Calculated properties

Compound	System	Theory	Remark	Result
bare Cu2O(111)	etch step CH2F2(g) → CH2F (on 1 Cu) + F (on 1 Cu), with the surface's Cu-Cu and Cu-Cu formed (CH2F2 breaking its C-F bond), 1.24 nm² cell	r2SCAN+rVV10	the saddle covers only a later part of the step; the surface is metastable, as it has a lower form	scissile F–C bond length in the transition structure 2.05 angstrom; lower limit for the imaginary reaction-coordinate frequency of the activated complex 305 cm-1
unpassivated θ-TaN(0001) terminated by Ta	etch step CH3F(g) → CH3 (on 3 Ta) + F (on 3 Ta) (CH3F breaking its C-F bond), 0.89 nm² surface cell	r2SCAN+rVV10	a structure isn't fully relaxed; the surface is metastable, as it has a lower form	F-C separation at the saddle point (bond broken in the reaction) 1.71 angstrom; lower bound on the barrier's imaginary frequency along the reaction coordinate at the transition state 508 cm-1